When a nanosheet of ordered In0.5Ga0.5S (P-3m1) (2 ML) is calculated with PBE+D3(BJ), the calculated lowest direct band-gap energy E_dir is 1.609 eV.

We ran DFT (PBEsol) on a neutral V(F) center (site 3 of 3) in ordered Rb0.5K0.5AlF4 (Cmmm) (supercell size: 24 atoms, reference: pure elements) and found that its E_f is 6.72 eV.

We ran SCAN on an O(N) center (site 1 of 8) in Ge2SiN4 (Pm) (1 of 16 replaced) (remark: doubtful: it includes the strain energy of another functional's geometry) and found that its energy of substitution is -0.54 eV.

We ran optB88-vdW on the ordered W0.8Mo0.2 (010) surface (Fmmm) (4.5-Å-thick slab) and found that its work function Φ is 4.37 eV.